1. amorphous-phase TiSi2O6, reaction Ti-O + H2O → Ti-OH + H-O of one molecule with one Ti-O bond, breaking one 2.18 Å bond picked so that both TS and product lie low in energy, where the target Ti has 6 bonds to O and the outgoing O has 3 to Ti, the breaking one meeting the others at 92° and 98°: transition-state theory on r2SCAN+rVV10 (remark: not checked against measurements; a learned potential made the glass; other bonds change too; the search is unsure in glasses with a metal; no tunnelling or back reaction) log10 of the rate constant in s⁻¹ (once the molecule is beside the bond, 400 °C) 9.9, log10 of the rate per bond in s⁻¹ (in equilibrium with the gas at 1 bar, 400 °C) 9.0, log10 of the rate constant in s⁻¹ (once the molecule is beside the bond, 900 °C) 11.3, log10 of the rate per bond in s⁻¹ (in equilibrium with the gas at 1 bar, 900 °C) 7.2
2. the gas-phase reaction Si(CH3)3(OC(CH3)(CHC(CH3)(O))) → Hacac + Si(CH2)(CH3)2, Hacac: acetylacetone (enol): transition-state theory on ωB97M-V//PBE0-D3(BJ) with Lindemann falloff (remark: this method missed its lab check on main-group rates) log10 of the rate constant in s⁻¹ (300 °C, in 100 Pa of N2) -14.0